{"compound": "Ca1 Rh3 Si1 Sn1", "space_group": "P-6m2", "method": "DFT-r2SCAN", "average Bader volume of Ca [Å3]": 14.3, "average Bader volume of Rh [Å3]": 21.0, "average Bader volume of Sn [Å3]": 17.9, "average Bader volume of Si [Å3]": 13.0}
{"compound": "Ba6Sb2PCl3", "space_group": "C2/m", "method": "r2SCAN+rVV10", "average Bader volume of Ba [Å3]": 30.7, "average Bader volume of Sb [Å3]": 57.0, "average Bader volume of P [Å3]": 44.5, "average Bader volume of Cl [Å3]": 36.9}
{"compound": "Ba3 Ge1 O5", "space_group": "P4/ncc", "method": "DFT-r2SCAN", "average Bader volume of Ba [Å3]": 23.5, "average Bader volume of Ge [Å3]": 8.0, "average Bader volume of O [Å3]": 15.7}
{"compound": "Mn1 O4 Rb2 Sn1", "space_group": "I-4", "method": "r2SCAN+U", "average Bader volume of Rb [Å3]": 25.1, "average Bader volume of Mn [Å3]": 13.0, "average Bader volume of Sn [Å3]": 13.9, "average Bader volume of O [Å3]": 18.0}
{"compound": "Au4 Hf2 Sn4 Zr1", "space_group": "I-42m", "method": "DFT-r2SCAN", "average Bader volume of Hf [Å3]": 15.5, "average Bader volume of Zr [Å3]": 15.4, "average Bader volume of Au [Å3]": 28.7, "average Bader volume of Sn [Å3]": 25.9}
{"compound": "Cu1 O2 Rb3", "space_group": "P21/c", "method": "DFT-r2SCAN", "average Bader volume of Rb [Å3]": 27.0, "average Bader volume of Cu [Å3]": 22.3, "average Bader volume of O [Å3]": 18.9}
{"compound": "Ir1 Ni1 W2", "space_group": "Pmm2", "method": "DFT-r2SCAN", "average Bader volume of W [Å3]": 13.9, "average Bader volume of Ni [Å3]": 11.7, "average Bader volume of Ir [Å3]": 16.9}
{"compound": "Ca2 La1 Si6", "space_group": "P6/mmm", "method": "DFT-r2SCAN", "average Bader volume of Ca [Å3]": 14.1, "average Bader volume of La [Å3]": 22.4, "average Bader volume of Si [Å3]": 22.9}
{"compound": "Ca2 Cu4 P5 Pd2", "space_group": "I4/mmm", "method": "DFT-r2SCAN", "average Bader volume of Ca [Å3]": 12.6, "average Bader volume of Pd [Å3]": 17.0, "average Bader volume of Cu [Å3]": 12.7, "average Bader volume of P [Å3]": 18.2}
{"compound": "N3 O1 Ti3", "space_group": "I-43m", "method": "DFT-r2SCAN", "average Bader volume of Ti [Å3]": 7.4, "average Bader volume of O [Å3]": 14.4, "average Bader volume of N [Å3]": 12.7}
{"compound": "Ag1 Fe2 Ga1 Te4", "space_group": "I-42m", "method": "r2SCAN+rVV10", "average Bader volume of Ag [Å3]": 24.5, "average Bader volume of Fe [Å3]": 16.5, "average Bader volume of Ga [Å3]": 18.1, "average Bader volume of Te [Å3]": 38.6}
{"compound": "P1 Sb2 Sn4", "space_group": "R-3m", "method": "r2SCAN+rVV10", "average Bader volume of Sn [Å3]": 25.2, "average Bader volume of Sb [Å3]": 31.4, "average Bader volume of P [Å3]": 25.3}
{"compound": "In5 La4 Pt2", "space_group": "P2/m", "method": "DFT-r2SCAN", "average Bader volume of La [Å3]": 23.5, "average Bader volume of Pt [Å3]": 26.6, "average Bader volume of In [Å3]": 31.3}
{"compound": "Sr5 Zn3", "space_group": "P4/mmm", "method": "DFT-r2SCAN", "average Bader volume of Sr [Å3]": 28.5, "average Bader volume of Zn [Å3]": 46.9}
{"compound": "Mn1 Pd1 Ti4", "space_group": "P4/mmm", "method": "DFT-r2SCAN", "average Bader volume of Ti [Å3]": 13.3, "average Bader volume of Mn [Å3]": 18.5, "average Bader volume of Pd [Å3]": 22.0}
{"compound": "In4 S4 Sn1", "space_group": "Pa-3", "method": "r2SCAN+rVV10", "average Bader volume of In [Å3]": 21.5, "average Bader volume of Sn [Å3]": 32.3, "average Bader volume of S [Å3]": 30.2}
{"compound": "As1 Se1 Si1", "space_group": "Pnna", "method": "r2SCAN+rVV10", "average Bader volume of Si [Å3]": 11.8, "average Bader volume of As [Å3]": 27.8, "average Bader volume of Se [Å3]": 34.1}
{"compound": "C8H24MnN2Se10Sn4", "space_group": "I-4", "method": "r2SCAN+rVV10", "average Bader volume of N [Å3]": 7.3, "average Bader volume of H [Å3]": 6.3, "average Bader volume of Mn [Å3]": 15.8, "average Bader volume of Sn [Å3]": 21.0, "average Bader volume of C [Å3]": 9.3, "average Bader volume of Se [Å3]": 39.9}
{"compound": "C8H8CdN4S2", "space_group": "C2/c", "method": "r2SCAN+rVV10", "average Bader volume of Cd [Å3]": 15.5, "average Bader volume of C [Å3]": 11.0, "average Bader volume of N [Å3]": 16.5, "average Bader volume of H [Å3]": 5.1, "average Bader volume of S [Å3]": 30.7}
{"compound": "As3 In1 Sr3", "space_group": "Pnma", "method": "r2SCAN+rVV10", "average Bader volume of Sr [Å3]": 20.5, "average Bader volume of In [Å3]": 22.8, "average Bader volume of As [Å3]": 40.1}
{"compound": "Ga1 Ge4 Pd3 Y2", "space_group": "P-4m2", "method": "DFT-r2SCAN", "average Bader volume of Y [Å3]": 15.9, "average Bader volume of Pd [Å3]": 20.6, "average Bader volume of Ga [Å3]": 15.4, "average Bader volume of Ge [Å3]": 18.5}
{"compound": "B4 Rh1 Tm1", "space_group": "Pbam", "method": "DFT-r2SCAN", "average Bader volume of Tm [Å3]": 12.5, "average Bader volume of Rh [Å3]": 14.0, "average Bader volume of B [Å3]": 8.3}
{"compound": "Ca1 Ga1 Y1 Zn1", "space_group": "F-43m", "method": "DFT-r2SCAN", "average Bader volume of Ca [Å3]": 14.1, "average Bader volume of Y [Å3]": 18.4, "average Bader volume of Zn [Å3]": 27.7, "average Bader volume of Ga [Å3]": 32.7}
{"compound": "Co1 La4 N1", "space_group": "C2/m", "method": "r2SCAN+rVV10", "average Bader volume of La [Å3]": 32.0, "average Bader volume of Co [Å3]": 25.0, "average Bader volume of N [Å3]": 15.6}